{"formula": "Rb2TaNiS4", "sg": "C2/c", "xc": "r²SCAN+rVV10", "K0 [GPa]": 24}
{"formula": "B4 Y1(211) surface", "sg": "P4/mbm", "xc": "r²SCAN+rVV10", "surface energy [J/m²]": 2.40}
{"formula": "Ag2 Br6 Mo1", "sg": "R3̄", "xc": "r²SCAN+rVV10", "computed energy gap [eV]": 0.00}
{"formula": "Ni3B", "sg": "Pnma", "case": "(110) surface, no spin", "xc": "DFT-LDA", "work function φ [eV]": 5.54}